First-principles data

A thin film exposing the (0001) face of Ni₂Sn₃ (approximately 11 Å thick, with Au on the outermost Ni sites) was studied in HSE12, where its calculated VBM–CBM gap equals 0.0 eV.
Within hybrid DFT (HSE06), the (010) surface of TaRh6Pt5 [Cmmm] (11.6 Å film) is found to have a calculated VBM–CBM gap of 0.0 eV.
Fe2CuGa3 [P4/mmm] was studied in DFT (r2SCAN), where its calculated VBM–CBM gap equals 0.0 eV.
Within HSEsol, the (001) surface of ZnGeO3 [Pnma] (10.0 Å film) is found to have a calculated VBM–CBM gap of 3.1 eV.
The (110) surface of Ru4GeSi3 [P4/mmm] (10.4 Å film) was studied in DFT (r2SCAN), where its calculated VBM–CBM gap equals 0.0 eV.
CoRhTe₂Br₂ [Pm] was studied in rVV10, where its calculated VBM–CBM gap equals 0.6 eV.
The (311) surface of Ag [Fm-3m] (4.9 Å film) was studied in HISS, where its calculated VBM–CBM gap equals 0.0 eV. Experiment gives bulk Ag (Fm-3m) a band gap of 0 eV (a metal, no gap).
Within BLYP, a (0 0 1)-oriented YGaF₆ surface [Fm3̄m] (16.2 Å thick layer) is found to have a calculated VBM–CBM gap of 5.1 eV.
a (1 0 0)-oriented W₂IrRh surface [I4/mmm] (9.7 Å thick layer) was studied in rMS-RPBEl, where its calculated VBM–CBM gap equals 0.0 eV.
CsAgRuBr₅Cl [P1] was studied in hybrid DFT (HSE06) (remark: doubtful: the cells may be in different spin or electronic states, so their differences needn't come from the stated change), where its calculated VBM–CBM gap equals 0.9 eV.
RbAuSe [Cmcm] was studied in hybrid DFT (HSE06), where its calculated VBM–CBM gap equals 2.6 eV.
Within HISS, a (0 0 1)-oriented cubic CaZrF₆ surface (4.3 Å thick layer) is found to have a calculated VBM–CBM gap of 9.2 eV.